Q: What does r²SCAN+rVV10 give for Au2 Br1 I3 Rb6 (space group C2/m)?
A: The energy of formation is -1.2 eV per atom.